Simulation summary

Calculations on rhombohedral Al₇Au₂Y₃ (R3̄m) with MS-B86bl yield a DOS within ~0.4 eV of E_F of 0.362 states/eV per atom.
Calculations on Ti3Nb2W2N7 (P3m1) with TM yield a DOS within ~0.4 eV of E_F of 0.370 states/eV per atom.
With PBEsol, we obtain for the point defect Mn_Ti in hexagonal PdTiSi (P6̄2m) (1 in 9) a DOS within ~0.4 eV of E_F of 0.651 states/eV per atom, an electron spin polarization in an energy window around E_F of 3.81 %, a net spin magnetisation per cell of 2.641 μ_B and a maximum atom-resolved spin moment of 3.133 μ_B.
With r2SCAN, we obtain for La2PtPdAsP (Cm) a DOS within ~0.4 eV of E_F of 0.321 states/eV per atom and a mixing energy relative to La₂PtPdP₂ and La₂PtPdAs₂ in the P6̄m2 structure of -0.778 meV per atom.